r²SCAN run on hafnium diboride (P6/mmm), O_i diffusion, at the highest-energy saddle point for 3D diffusion, O coordinated by 2 B finished: shortest oxygen-boron distance = 1.42 angstrom, shortest distance from O to any B site of the undistorted host lattice = 1.10 angstrom, O jump distance = 1.14 angstrom